InP, N substituting for P next to Be substituting for In, charge +2, Cs symmetry, atom: the defect's N, with 1 Be and 1 P as neighbours by r²SCAN -> bond angle Be-N-P 130 degrees